First-principles data

When rhombohedral SrCaZrPbO6 in No. 146 is calculated with r2SCAN meta-GGA, the effective mass of electrons is 0.58 m_e.